1. HfZr5 (space group P6/mmm, No. 191): r2SCAN meta-GGA interband contribution to ε2 at 3 eV 19, interband contribution to ε2 at 5 eV 7.9
2. Na2ZnPH (space group P2_1/m, No. 11): r2SCAN shifted to the HSE06 gap index of refraction at 43° to the a-axis for a wavelength of 589 nm 2.46, refractive index at 589 nm at 26° to the c axis 2.70, real part of the refractive index for E ∥ b at 589 nm 2.79
3. Ba3IrO6 (space group C2/m, No. 12): r2SCAN meta-GGA ∂Eg/∂p -3.2 meV/GPa, calculated slope of Eg versus the natural logarithm of volume 0.32 eV, calculated hydrostatic deformation potential of the lowest direct gap (dE/d ln V) 0.05 eV, d ln μ/d ln V of the magnetic moment μ 0.10, modulus of hydrostatic compression 97.9 GPa
4. conichalcite CaCu(AsO4)(OH): r2SCAN meta-GGA total magnetic moment per atom 0.00 μB/atom